Calculated properties

r2SCAN + spin-orbit coupling gives positive charge carriers (holes) in trigonal ordered Mg<sub>0.5</sub>Cd<sub>0.5</sub>Te in P3m1, #156 (remark: The undoped crystal's own electrons and holes change the coefficient by 10 μV/K or more up to 10¹⁸ per cm³ at 900 K, and the second set's often at heavier doping and lower temperature too. Those values hang on the gap, and on giving electrons and holes the same relaxation time. r2SCAN usually makes a gap too narrow. HSE06 gives these bands a gap of 1.52 eV) a Seebeck coefficient at 300 K (doping 1e+18 per cm³) of 561 μV/K, a Seebeck coefficient at 300 K (doping 1e+19 per cm³) of 364 μV/K, a Seebeck coefficient at 300 K (doping 1e+20 per cm³) of 175 μV/K and a Seebeck coefficient at 300 K (doping 1e+21 per cm³) of 42 μV/K. r2SCAN + spin-orbit coupling predicts that positive charge carriers (holes) in monoclinic LaY<sub>7</sub>O<sub>12</sub> in C2/c, #15 (remark: The holes are so heavy that they may hop rather than move in bands, which the calculation assumes) has a Seebeck coefficient at 300 K (doping 1e+18 per cm³) of 752 μV/K, a Seebeck coefficient at 300 K (doping 1e+19 per cm³) of 554 μV/K, a Seebeck coefficient at 300 K (doping 1e+20 per cm³) of 356 μV/K and a Seebeck coefficient at 300 K (doping 1e+21 per cm³) of 165 μV/K. HSE06 + spin-orbit coupling gives n-type conduction in orthorhombic ordered Mg<sub>0.5</sub>Zn<sub>0.5</sub>Se in Pmn2<sub>1</sub>, #31 a Seebeck coefficient at 300 K (doping 1e+18 per cm³) of -270 μV/K, a Seebeck coefficient at 300 K (doping 1e+19 per cm³) of -104 μV/K and a Seebeck coefficient at 300 K (doping 1e+20 per cm³) of -27 μV/K. HSE06 + spin-orbit coupling predicts that holes in Sr4BiAsO in I4mm has a Seebeck coefficient at 300 K (doping 1e+18 per cm³) of 433 μV/K, a Seebeck coefficient at 300 K (doping 1e+19 per cm³) of 239 μV/K, a Seebeck coefficient at 300 K (doping 1e+20 per cm³) of 70 μV/K and a Seebeck coefficient at 300 K (doping 1e+21 per cm³) of 25 μV/K. r2SCAN + spin-orbit coupling gives positive charge carriers (holes) in tetragonal Ba<sub>4</sub>As<sub>2</sub>S in I-42d, #122 a Seebeck coefficient at 300 K (doping 1e+18 per cm³) of 573 μV/K, a Seebeck coefficient at 300 K (doping 1e+19 per cm³) of 379 μV/K, a Seebeck coefficient at 300 K (doping 1e+20 per cm³) of 200 μV/K and a Seebeck coefficient at 300 K (doping 1e+21 per cm³) of 43 μV/K. r2SCAN + spin-orbit coupling gives n-type conduction in 1T-platinum disulfide (remark: The undoped crystal's own electrons and holes change the coefficient by 10 μV/K or more up to 10¹⁹ per cm³ at 900 K, and the second set's often at heavier doping and lower temperature too. Those values hang on the gap, and on giving electrons and holes the same relaxation time. r2SCAN usually makes a gap too narrow. HSE06 gives these bands a gap of 1.29 eV) a Seebeck coefficient at 300 K (doping 1e+18 per cm³) of -546 μV/K, a Seebeck coefficient at 300 K (doping 1e+19 per cm³) of -351 μV/K, a Seebeck coefficient at 300 K (doping 1e+20 per cm³) of -184 μV/K and a Seebeck coefficient at 300 K (doping 1e+21 per cm³) of -101 μV/K. HSE06 + spin-orbit coupling gives holes in Cs3CdBr5 in I4/mcm (remark: The holes are so heavy that they may hop rather than move in bands, which the calculation assumes) a Seebeck coefficient at 300 K (doping 1e+18 per cm³) of 731 μV/K, a Seebeck coefficient at 300 K (doping 1e+19 per cm³) of 532 μV/K, a Seebeck coefficient at 300 K (doping 1e+20 per cm³) of 336 μV/K and a Seebeck coefficient at 300 K (doping 1e+21 per cm³) of 139 μV/K. HSE06 + spin-orbit coupling gives electrons in YCuS2 in Pnma a Seebeck coefficient at 300 K (doping 1e+18 per cm³) of -604 μV/K, a Seebeck coefficient at 300 K (doping 1e+19 per cm³) of -406 μV/K, a Seebeck coefficient at 300 K (doping 1e+20 per cm³) of -213 μV/K and a Seebeck coefficient at 300 K (doping 1e+21 per cm³) of -54 μV/K.